DFT results

With GGA-PBEsol, we obtain for Ga8P3As5 in P2 (-2.25% uniaxial strain along [100]) a hole conductivity effective mass (directional harmonic mean) of 0.132 mₑ, an E_strain of 4.522 meV atom⁻¹ and a uniaxial stress σ (positive in tension) of -2.904 GPa. Calculations on ZrSiC₂ in P3m1, trigonal with optB88-vdW yield a hole conductivity effective mass (directional harmonic mean) of 0.775 mₑ. Calculations on Ba3SrZr2O8 in Amm2 (+3% uniaxial strain along [001]) with GGA-PBEsol (remark: doubtful) yield a hole conductivity effective mass (directional harmonic mean) of 1.796 mₑ. With GGA-PBEsol, we obtain for Bi2WO6 in Aea2 (+0.8% uniaxial strain along [001]) (remark: doubtful) a hole conductivity effective mass (directional harmonic mean) of 3.865 mₑ. Calculations on Al3P2As in Pmm2 with GGA-PBEsol yield a hole conductivity effective mass (directional harmonic mean) of 0.408 mₑ. With GGA-PBEsol, we obtain for MgScSe2I in I-4m2 a hole conductivity effective mass (directional harmonic mean) of 1.166 mₑ, a shear modulus (VRH average) of 12.60 GPa, an aggregate Young's modulus Y (VRH) of 34.50 GPa, an elastic constant C11 of 53.15 GPa and an elastic constant C12 of 29.31 GPa. Calculations on CsFeS₂ in Immm, orthorhombic (+1.5% uniaxial strain along [010], other dimensions held) with GGA-PBE (remark: doubtful: it relaxed to a cell whose proportions differ from the given one's by over 8%) yield a hole conductivity effective mass (directional harmonic mean) of 1.882 mₑ, a largest on-site spin moment of 2.698 Bohr magnetons, an E_strain of 0.652 meV atom⁻¹ and a uniaxial stress σ (positive in tension) of 0.448 GPa. Calculations on SnSiO4 in P21 with GGA-PBEsol (remark: doubtful) yield a hole conductivity effective mass (directional harmonic mean) of 5.157 mₑ. With GGA-PBEsol, we obtain for InGa₅P₃As₃ in Pm, monoclinic (-4.5% uniaxial strain along [100]) a hole conductivity effective mass (directional harmonic mean) of 0.153 mₑ, an E_strain of 16.49 meV atom⁻¹ and a uniaxial stress σ (positive in tension) of -5.110 GPa. With PBE+D3, we obtain for Cs2NaAuCl6 in I4/mmm (at 6 GPa) a hole conductivity effective mass (directional harmonic mean) of 3.508 mₑ. Calculations on TiSiC₂ in P6₃mc, hexagonal (-1% biaxial strain in the (0001) plane) with r²SCAN yield a hole conductivity effective mass (directional harmonic mean) of 0.587 mₑ. Calculations on Zn2GaAl3O8 in Cm (-1% uniaxial strain along [001]) with vdW-DF-C09 (remark: doubtful) yield a hole conductivity effective mass (directional harmonic mean) of 1.503 mₑ.